Q: What does harmonic transition-state theory on rev-vdW-DF2 give for the transformation of surface-bound Mo(NH$_{2}$)F$_{6}$ into surface-bound Mo(HF)(NH)F$_{5}$ on the Mo/N-terminated (001) facet of β-phase Mo$_{2}$N (remark: this method missed its lab check on barriers; only an estimate, as no saddle converged)?
A: The log10 of the forward rate constant in s⁻¹ at 200 °C is 1.7, the log10 of the forward rate constant in s⁻¹ at 300 °C is 3.6 and the log10 of the forward rate constant in s⁻¹ at 400 °C is 5.0.

Task: estimate the harmonic transition-state theory on r2SCAN+rVV10//rev-vdW-DF2 result for the decomposition of chemisorbed or physisorbed AlBr$_{2}$Cl to surface-bound AlBrCl and Br on Al/Sc-terminated Al$_{3}$Sc(111) (remark: the same calculation in rev-vdW-DF2 missed its lab check on barriers).
Answer: log10 of the forward rate constant in s⁻¹ at 200 °C 10.9, log10 of the forward rate constant in s⁻¹ at 300 °C 11.2, log10 of the forward rate constant in s⁻¹ at 400 °C 11.4, common logarithm of the rate constant of the back reaction in s⁻¹ per site, at 300 °C and unit coverages 9.1 and log₁₀ of the surface reaction probability per collision from the gas phase at 300 °C 0.0

Q: What does harmonic transition-state theory on r2SCAN+rVV10//rev-vdW-DF2 give for the reaction TaH(Cp)* → TaH* + (Cp)* on Si-terminated TaSi2(10-12) (remark: the same calculation in rev-vdW-DF2 missed its lab check on barriers)?
A: The log10 of the forward rate constant in s⁻¹ at 200 °C is -20.1, the log10 of the forward rate constant in s⁻¹ at 300 °C is -14.3 and the log10 of the forward rate constant in s⁻¹ at 400 °C is -10.2.

Q: What does harmonic transition-state theory on optB88-vdW//rev-vdW-DF2 give for scission of a ring bond in cyclo[CCHCHCHCH]*, yielding CHCHCHCHC*, on Mo(321) (remark: the same calculation in rev-vdW-DF2 missed its lab check on barriers; the barrier may be far too high, as the path may not begin at the reactant's lowest pose)?
A: The log10 of the forward rate constant in s⁻¹ at 200 °C is 1.4, the log10 of the forward rate constant in s⁻¹ at 300 °C is 3.5, the log10 of the forward rate constant in s⁻¹ at 400 °C is 4.9 and the log10 k$_{r}$ (s⁻¹) for the reverse reaction at 300 °C is -0.6.

Task: estimate the harmonic transition-state theory on rev-vdW-DF2 result for the reaction Ru(C6H6)(chd)* → Ru(C6H6)* + chd* on Ru(0001) precovered with 5.0 O per nm² (1.59 nm² cell, chd: 1,3-cyclohexadiene) (remark: this method missed its lab check on clean surfaces' barriers; the path may rise further; only an estimate, as no saddle converged; may be too fast, as any rise to the separated fragments isn't counted).
Answer: log10 of the forward rate constant in s⁻¹ at 200 °C 1.0, log10 of the forward rate constant in s⁻¹ at 300 °C 2.9 and log10 of the forward rate constant in s⁻¹ at 400 °C 4.3

Q: What does harmonic transition-state theory on r2SCAN+rVV10//rev-vdW-DF2 give for dissociation of adsorbed Pt(CH$_{3}$)$_{2}$(CO)$_{2}$ into adsorbed Pt(CH$_{2}$)(CH$_{3}$)(CO)$_{2}$ and an adsorbed H atom on Si-terminated PtSi(011) (axes b < a < c) (remark: the same calculation in rev-vdW-DF2 missed its lab check on barriers; the barrier may be too low, as DFT didn't follow the whole path; it probably has a faster way to split)?
A: The log10 of the forward rate constant in s⁻¹ at 200 °C is 6.5, the log10 of the forward rate constant in s⁻¹ at 300 °C is 7.5, the log10 of the forward rate constant in s⁻¹ at 400 °C is 8.2, the common logarithm of the rate constant of the back reaction in s⁻¹ per site, at 300 °C and unit coverages is -2.4 and the log₁₀ of the surface reaction probability per collision from the gas phase at 300 °C is 0.0.

Q: What does harmonic transition-state theory on rev-vdW-DF2 give for SiH$_{2}$OH* → SiH$_{2}$* + OH* on Si-terminated tetragonal MoSi$_{2}$(112) (remark: this method missed its lab check on barriers)?
A: The log10 of the forward rate constant in s⁻¹ at 200 °C is 12.0, the log10 of the forward rate constant in s⁻¹ at 300 °C is 12.2, the log10 of the forward rate constant in s⁻¹ at 400 °C is 12.3 and the common logarithm of the rate constant of the back reaction in s⁻¹ per site, at 300 °C and unit coverages is 8.3.

Q: What does harmonic transition-state theory on optB88-vdW//rev-vdW-DF2 give for POF$_{3}$* → PF$_{3}$* + O* on Ir(111) at a PF$_{3}$ precoverage of 2.9 nm⁻² (cell cross-section 1.03 nm^2) (remark: the same calculation in rev-vdW-DF2 missed its lab check on clean surfaces' barriers)?
A: The log10 of the forward rate constant in s⁻¹ at 200 °C is 12.6, the log10 of the forward rate constant in s⁻¹ at 300 °C is 12.6, the log10 of the forward rate constant in s⁻¹ at 400 °C is 12.7 and the common logarithm of the rate constant of the back reaction in s⁻¹ per site, at 300 °C and unit coverages is 6.0.

Q: What does harmonic transition-state theory on rev-vdW-DF2 give for H loss from cyclo[CCHCHCHCHCH]* to the surface, giving cyclo[CCCHCHCHCH]* + H*, on Rh(111) (remark: this method missed its lab check on barriers)?
A: The log10 of the forward rate constant in s⁻¹ at 200 °C is 4.0, the log10 of the forward rate constant in s⁻¹ at 300 °C is 5.8, the log10 of the forward rate constant in s⁻¹ at 400 °C is 7.1 and the common logarithm of the rate constant of the back reaction in s⁻¹ per site, at 300 °C and unit coverages is 7.3.

Task: estimate the harmonic transition-state theory on RPBE//rev-vdW-DF2 result for the decomposition of chemisorbed or physisorbed CH$_{3}$C(CH$_{2}$)NH$_{2}$ to surface-bound CH$_{3}$C(CH$_{2}$)NH and H on Ni/Si-terminated NiSi(111).
Answer: log10 of the forward rate constant in s⁻¹ at 200 °C 1.6, log10 of the forward rate constant in s⁻¹ at 300 °C 3.7, log10 of the forward rate constant in s⁻¹ at 400 °C 5.1, common logarithm of the rate constant of the back reaction in s⁻¹ per site, at 300 °C and unit coverages -1.0 and log₁₀ of the surface reaction probability per collision from the gas phase at 300 °C -5.9

Q: What does harmonic transition-state theory on rev-vdW-DF2 give for SiH$_{2}$I* dissociation to SiHI* + H* on Si-terminated RhSi(011), a MnP-type structure indexed with b < a < c (remark: this method missed its lab check on barriers)?
A: The log10 of the forward rate constant in s⁻¹ at 200 °C is 9.7, the log10 of the forward rate constant in s⁻¹ at 300 °C is 10.4, the log10 of the forward rate constant in s⁻¹ at 400 °C is 10.9 and the common logarithm of the rate constant of the back reaction in s⁻¹ per site, at 300 °C and unit coverages is 9.6.

Task: estimate the harmonic transition-state theory on optB88-vdW//rev-vdW-DF2 result for Al(C$_{2}$H$_{5}$)$_{3}$* + RhCl(CO)$_{2}$* → Al(C$_{2}$H$_{5}$)$_{3}$Cl* + Rh(CO)$_{2}$* on RhAl(110) (Al/Rh termination) (remark: the same calculation in rev-vdW-DF2 missed its lab check on barriers; a lower path, on which other bonds change too, may exist).
Answer: log10 of the forward rate constant in site⁻¹ s⁻¹ at 200 °C and unit coverages 9.6, log10 of the forward rate constant in site⁻¹ s⁻¹ at 300 °C and unit coverages 10.2, log10 of the forward rate constant in site⁻¹ s⁻¹ at 400 °C and unit coverages 10.7 and common logarithm of the rate constant of the back reaction in s⁻¹ per site, at 300 °C and unit coverages 7.2

Q: What does harmonic transition-state theory on optB88-vdW//rev-vdW-DF2 give for the reaction MoCl5* → MoCl4* + Cl* on Si-terminated Mo3Si(110) (remark: the same calculation in rev-vdW-DF2 missed its lab check on barriers; the saddle has no imaginary mode on a rigid slab; it probably has a faster way to split)?
A: The log10 of the forward rate constant in s⁻¹ at 200 °C is 11.3, the log10 of the forward rate constant in s⁻¹ at 300 °C is 11.6, the log10 of the forward rate constant in s⁻¹ at 400 °C is 11.8, the common logarithm of the rate constant of the back reaction in s⁻¹ per site, at 300 °C and unit coverages is 7.3 and the log₁₀ of the surface reaction probability per collision from the gas phase at 300 °C is 0.0.

Q: What does harmonic transition-state theory on optB88-vdW//rev-vdW-DF2 give for the reaction SiFCH3* → SiCH3* + F* on Si-terminated tetragonal WSi2(112) (remark: the same calculation in rev-vdW-DF2 missed its lab check on barriers; the surface itself rearranges)?
A: The log10 of the forward rate constant in s⁻¹ at 200 °C is 5.1, the log10 of the forward rate constant in s⁻¹ at 300 °C is 6.4 and the log10 of the forward rate constant in s⁻¹ at 400 °C is 7.3.

Q: What does harmonic transition-state theory on RPBE//rev-vdW-DF2 give for the reaction Ni(CH2CHCH2)(Cp)* → Ni(CH2CHCH)(Cp)* + H* on Ni-terminated δ-Ni2Si(100) (axes b < a < c)?
A: The log10 of the forward rate constant in s⁻¹ at 200 °C is 8.6, the log10 of the forward rate constant in s⁻¹ at 300 °C is 9.3, the log10 of the forward rate constant in s⁻¹ at 400 °C is 9.8, the common logarithm of the rate constant of the back reaction in s⁻¹ per site, at 300 °C and unit coverages is 10.2 and the log₁₀ of the surface reaction probability per collision from the gas phase at 300 °C is 0.0.

Task: estimate the harmonic transition-state theory on optB88-vdW//rev-vdW-DF2 result for CHNH(ads) → HCN(ads) + H(ads) on Si-terminated NbSi$_{2}$(10$\bar{1}$2) (remark: the same calculation in rev-vdW-DF2 missed its lab check on barriers; the surface itself rearranges).
Answer: log10 of the forward rate constant in s⁻¹ at 200 °C 5.0, log10 of the forward rate constant in s⁻¹ at 300 °C 6.5, log10 of the forward rate constant in s⁻¹ at 400 °C 7.5 and common logarithm of the rate constant of the back reaction in s⁻¹ per site, at 300 °C and unit coverages 2.8

Q: What does harmonic transition-state theory on rev-vdW-DF2 give for the reaction HI* → H* + I* on Ru/Si-terminated CsCl-type RuSi(110) (remark: this method missed its lab check on barriers; the saddle is mainly another motion than the bond's breaking)?
A: The log10 of the forward rate constant in s⁻¹ at 200 °C is 12.2, the log10 of the forward rate constant in s⁻¹ at 300 °C is 12.2, the log10 of the forward rate constant in s⁻¹ at 400 °C is 12.2, the common logarithm of the rate constant of the back reaction in s⁻¹ per site, at 300 °C and unit coverages is 1.5 and the log₁₀ of the surface reaction probability per collision from the gas phase at 300 °C is 0.0.

Q: What does harmonic transition-state theory on r2SCAN+rVV10//rev-vdW-DF2 give for the formation of Al(CH$_{3}$CH(CH$_{2}$)CH$_{3}$)2* and I* from Al(CH$_{3}$CH(CH$_{2}$)CH$_{3}$)2I* on the Al$_{3}$Ti(110) slab terminated by Al atoms (remark: the same calculation in rev-vdW-DF2 missed its lab check on barriers; no saddle, as the path falls straight to the products; further bonds break past the saddle)?
A: The log10 of the forward rate constant in s⁻¹ at 200 °C is 13.0, the log10 of the forward rate constant in s⁻¹ at 300 °C is 13.1, the log10 of the forward rate constant in s⁻¹ at 400 °C is 13.1, the common logarithm of the rate constant of the back reaction in s⁻¹ per site, at 300 °C and unit coverages is 11.2 and the log₁₀ of the surface reaction probability per collision from the gas phase at 300 °C is 0.0.

Task: estimate the harmonic transition-state theory on r2SCAN+rVV10//rev-vdW-DF2 result for the reaction Ti(CH3CH(CH3)O)4* → Ti(CH3CH(CH3)O)3* + CH3CH(CH3)O* on Si-terminated C54-TiSi2(111) precovered with 17.6 Ti per nm² (cell cross-section 1.82 nm^2) (remark: the same calculation in rev-vdW-DF2 missed its lab check on clean surfaces' barriers; may include the slab's own magnetism; an adsorbed state may be short-lived; only an estimate, as no saddle converged; may be too fast, as any rise to the separated fragments isn't counted).
Answer: log10 of the forward rate constant in s⁻¹ at 200 °C 10.7, log10 of the forward rate constant in s⁻¹ at 300 °C 11.0 and log10 of the forward rate constant in s⁻¹ at 400 °C 11.2

Q: What does harmonic transition-state theory on r2SCAN+rVV10//rev-vdW-DF2 give for the reaction C2* → 2 C* on Pt(111) (remark: the same calculation in rev-vdW-DF2 missed its lab check on barriers; no saddle, as the path falls straight to the products)?
A: The log10 of the forward rate constant in s⁻¹ at 200 °C is 12.4, the log10 of the forward rate constant in s⁻¹ at 300 °C is 12.4, the log10 of the forward rate constant in s⁻¹ at 400 °C is 12.4 and the common logarithm of the rate constant of the back reaction in s⁻¹ per site, at 300 °C and unit coverages is 0.3.

Q: What does harmonic transition-state theory on r2SCAN+rVV10//rev-vdW-DF2 give for the reaction Al(N(CH3)2)F2* → Al(N(CH3)2)F* + F* on Al/Ir-terminated IrAl(110) (remark: the same calculation in rev-vdW-DF2 missed its lab check on barriers)?
A: The log10 of the forward rate constant in s⁻¹ at 200 °C is 2.5, the log10 of the forward rate constant in s⁻¹ at 300 °C is 4.4, the log10 of the forward rate constant in s⁻¹ at 400 °C is 5.7, the common logarithm of the rate constant of the back reaction in s⁻¹ per site, at 300 °C and unit coverages is 10.9 and the log₁₀ of the surface reaction probability per collision from the gas phase at 300 °C is 0.0.

Q: What does harmonic transition-state theory on optB88-vdW//rev-vdW-DF2 give for the reaction TiNBr3* + H* → TiNBr2* + HBr* on N/Ti-terminated TiN(100) (remark: the same calculation in rev-vdW-DF2 missed its lab check on barriers; freeing the products takes more than this barrier; only an estimate, as no saddle converged; a reactant or product has no intact minimum)?
A: The log10 of the forward rate constant in site⁻¹ s⁻¹ at 200 °C and unit coverages is -2.4, the log10 of the forward rate constant in site⁻¹ s⁻¹ at 300 °C and unit coverages is 0.4 and the log10 of the forward rate constant in site⁻¹ s⁻¹ at 400 °C and unit coverages is 2.3.

Q: What does harmonic transition-state theory on optB88-vdW//rev-vdW-DF2 give for AlH$_{2}$Cl(ads) → AlHCl(ads) + H(ads) on Al-terminated Al$_{3}$Ta(110) (remark: the same calculation in rev-vdW-DF2 missed its lab check on barriers)?
A: The log10 of the forward rate constant in s⁻¹ at 200 °C is 6.1, the log10 of the forward rate constant in s⁻¹ at 300 °C is 7.5, the log10 of the forward rate constant in s⁻¹ at 400 °C is 8.4 and the log₁₀ of the surface reaction probability per collision from the gas phase at 300 °C is 0.0.

Task: estimate the harmonic transition-state theory on r2SCAN+rVV10//rev-vdW-DF2 result for the reaction Hf(NH2)Cl3* → Hf(NH)Cl3* + H* on Hf/N-terminated HfN(100) (remark: the same calculation in rev-vdW-DF2 missed its lab check on barriers; the program warned about an electronic state).
Answer: log10 of the forward rate constant in s⁻¹ at 200 °C -0.2, log10 of the forward rate constant in s⁻¹ at 300 °C 2.1, log10 of the forward rate constant in s⁻¹ at 400 °C 3.8 and common logarithm of the rate constant of the back reaction in s⁻¹ per site, at 300 °C and unit coverages -3.9

Q: What does harmonic transition-state theory on rev-vdW-DF2 give for dissociation of adsorbed IrI$_{2}$ into adsorbed IrI and an adsorbed I atom on Si-terminated IrSi(011) (axes b < a < c) (remark: this method missed its lab check on barriers)?
A: The log10 of the forward rate constant in s⁻¹ at 200 °C is 9.2, the log10 of the forward rate constant in s⁻¹ at 300 °C is 9.8, the log10 of the forward rate constant in s⁻¹ at 400 °C is 10.1 and the common logarithm of the rate constant of the back reaction in s⁻¹ per site, at 300 °C and unit coverages is 10.9.

Q: What does harmonic transition-state theory on RPBE//rev-vdW-DF2 give for the reaction Co(tmeda)Cl2* → CoCl2* + tmeda* on Si-terminated CoSi2(111) (tmeda: tetramethylethylenediamine) (remark: the barrier may be far too high, as the path may not begin at the reactant's lowest pose; only an estimate, as no saddle converged)?
A: The log10 of the forward rate constant in s⁻¹ at 200 °C is 3.0, the log10 of the forward rate constant in s⁻¹ at 300 °C is 4.4, the log10 of the forward rate constant in s⁻¹ at 400 °C is 5.4, the common logarithm of the rate constant of the back reaction in s⁻¹ per site, at 300 °C and unit coverages is 1.7 and the log₁₀ of the surface reaction probability per collision from the gas phase at 300 °C is -10.9.

Task: estimate the harmonic transition-state theory on optB88-vdW//rev-vdW-DF2 result for the decomposition of Al(CH$_{3}$CH(CH$_{2}$)CH$_{3}$)2Cl* to Al(CH$_{3}$CH(CH$_{2}$)CH$_{3}$)Cl* and CH$_{3}$CH(CH$_{2}$)CH$_{3}$* on the Al/Co-terminated (110) surface of CoAl (remark: the same calculation in rev-vdW-DF2 missed its lab check on barriers; no saddle, as the path falls straight to the products).
Answer: log10 of the forward rate constant in s⁻¹ at 200 °C 11.4, log10 of the forward rate constant in s⁻¹ at 300 °C 11.6, log10 of the forward rate constant in s⁻¹ at 400 °C 11.8, common logarithm of the rate constant of the back reaction in s⁻¹ per site, at 300 °C and unit coverages 8.8 and log₁₀ of the surface reaction probability per collision from the gas phase at 300 °C 0.0

Task: estimate the harmonic transition-state theory on optB88-vdW//rev-vdW-DF2 result for TaBr$_{3}$* dissociation to TaBr$_{2}$* + Br* over ε-TaN(10$\bar{1}$1) with N termination (remark: the same calculation in rev-vdW-DF2 missed its lab check on barriers).
Answer: log10 of the forward rate constant in s⁻¹ at 200 °C 10.8, log10 of the forward rate constant in s⁻¹ at 300 °C 11.1, log10 of the forward rate constant in s⁻¹ at 400 °C 11.4 and common logarithm of the rate constant of the back reaction in s⁻¹ per site, at 300 °C and unit coverages 7.6